{"compound": "gas-phase reaction ScCl2(hmds) → ScCl2 + hmds", "system": "hmds: bis(trimethylsilyl)amido", "method": "a collision-limit estimate on ωB97M(2)//PBE0-D3(BJ)", "remark": "not checked against measurements", "maximum possible log10 k∞ at 200 °C, k∞ in s⁻¹": -34.3, "maximum possible log10 k∞ at 300 °C, k∞ in s⁻¹": -24.6, "maximum possible log10 k∞ at 400 °C, k∞ in s⁻¹": -17.9}
{"compound": "gas-phase reaction Ir(dmae)3 → Ir(dmae)2 + dmae", "system": "dmae: 2-dimethylaminoethoxo", "method": "a collision-limit estimate on ωB97M(2)//PBE0-D3(BJ)", "remark": "not checked against measurements; the functionals disagree widely", "maximum possible log10 k∞ at 200 °C, k∞ in s⁻¹": -3.7, "maximum possible log10 k∞ at 300 °C, k∞ in s⁻¹": 0.9, "maximum possible log10 k∞ at 400 °C, k∞ in s⁻¹": 4.1}
{"compound": "the gas-phase reaction AsH2(vinyl) → AsH2 + vinyl", "method": "a collision-limit estimate on CCSD(T)//PBE0-D3(BJ)", "remark": "not checked against measurements", "maximum possible log10 k∞ at 200 °C, k∞ in s⁻¹": -14.3, "maximum possible log10 k∞ at 300 °C, k∞ in s⁻¹": -8.6, "maximum possible log10 k∞ at 400 °C, k∞ in s⁻¹": -4.6}
{"compound": "the gas-phase reaction Zr(CH2Ph)(NMe2)3 → Zr(NMe2)3 + CH2Ph", "method": "a collision-limit estimate on ωB97M(2)//PBE0-D3(BJ)", "remark": "not checked against measurements", "maximum possible log10 k∞ at 200 °C, k∞ in s⁻¹": -11.5, "maximum possible log10 k∞ at 300 °C, k∞ in s⁻¹": -6.0, "maximum possible log10 k∞ at 400 °C, k∞ in s⁻¹": -2.2}
{"compound": "gas-phase reaction Hf(NMe2)3(OiPr) → Hf(NMe2)2(OiPr) + NMe2", "method": "a collision-limit estimate on ωB97M-V//PBE0-D3(BJ)", "remark": "not checked against measurements", "maximum possible log10 k∞ at 200 °C, k∞ in s⁻¹": -23.0, "maximum possible log10 k∞ at 300 °C, k∞ in s⁻¹": -15.5, "maximum possible log10 k∞ at 400 °C, k∞ in s⁻¹": -10.2}
{"compound": "gas-phase reaction Mo(CO)5(py) → Mo(CO)5 + pyridine", "system": "py: pyridine", "method": "a collision-limit estimate on PBE0-D3(BJ)", "remark": "not checked against measurements", "maximum possible log10 k∞ at 200 °C, k∞ in s⁻¹": 3.6, "maximum possible log10 k∞ at 300 °C, k∞ in s⁻¹": 6.3, "maximum possible log10 k∞ at 400 °C, k∞ in s⁻¹": 8.2}
{"compound": "gas-phase reaction Ir(hfac)(CO)2 → Ir(hfac)(CO) + CO", "system": "hfac: hexafluoroacetylacetonato", "method": "a collision-limit estimate on r²SCAN-D4//PBE0-D3(BJ)", "remark": "not checked against measurements", "maximum possible log10 k∞ at 200 °C, k∞ in s⁻¹": -15.8, "maximum possible log10 k∞ at 300 °C, k∞ in s⁻¹": -9.8, "maximum possible log10 k∞ at 400 °C, k∞ in s⁻¹": -5.6}
{"compound": "the gas-phase reaction BHCl2 → BCl2 + H", "method": "a collision-limit estimate on r²SCAN-D4//PBE0-D3(BJ)", "remark": "not checked against measurements", "maximum possible log10 k∞ at 200 °C, k∞ in s⁻¹": -29.0, "maximum possible log10 k∞ at 300 °C, k∞ in s⁻¹": -21.0, "maximum possible log10 k∞ at 400 °C, k∞ in s⁻¹": -15.4}
{"compound": "gas-phase reaction LaCp2Et → LaCp2 + Et", "method": "a collision-limit estimate on ωB97M-V//PBE0-D3(BJ)", "remark": "not checked against measurements", "maximum possible log10 k∞ at 200 °C, k∞ in s⁻¹": -11.5, "maximum possible log10 k∞ at 300 °C, k∞ in s⁻¹": -6.3, "maximum possible log10 k∞ at 400 °C, k∞ in s⁻¹": -2.7}
{"compound": "the gas-phase reaction [AlEt3]2 → 2 AlEt3", "method": "a collision-limit estimate on CCSD(T)//PBE0-D3(BJ)", "remark": "not checked against measurements; at the collision or kT/h limit", "maximum possible log10 k∞ at 400 °C, k∞ in s⁻¹": 13.1}
{"compound": "gas-phase reaction SbH2(NEt2) → SbH2 + NEt2", "method": "a collision-limit estimate on r²SCAN-D4//PBE0-D3(BJ)", "remark": "not checked against measurements", "maximum possible log10 k∞ at 200 °C, k∞ in s⁻¹": -0.4, "maximum possible log10 k∞ at 300 °C, k∞ in s⁻¹": 2.9, "maximum possible log10 k∞ at 400 °C, k∞ in s⁻¹": 5.2}
{"compound": "gas-phase reaction InHEt2 → InHEt + Et", "method": "a collision-limit estimate on PBE0-D3(BJ)", "remark": "not checked against measurements", "maximum possible log10 k∞ at 200 °C, k∞ in s⁻¹": -5.8, "maximum possible log10 k∞ at 300 °C, k∞ in s⁻¹": -1.3, "maximum possible log10 k∞ at 400 °C, k∞ in s⁻¹": 1.8}